r2SCAN on r2SCAN+rVV10 geometries run on Al2O3(1-102) (α phase, clean surface), intact adsorbed MeOH, coverage 0.82 per nm² finished: vacuum level (VL) shift due to the adsorbate, referenced to the adsorbate-free surface = -0.39 eV